DFT results

Crystal, Symmetry, Theory, Remark, Hole mass (harmonic mean over directions) [m_e]
tetragonal Sr₂VInAl₂S₈, P4̄2m, r2SCAN meta-GGA, doubtful, 1.463
trigonal MgPb₂S₃, P3̄m1, MS1, -, 0.248
rhombohedral LuGaO₃, R3̄c, MVS, -, 1.435
Bi3Sb3S4Te5, P1, DFT-LDA, -, 0.282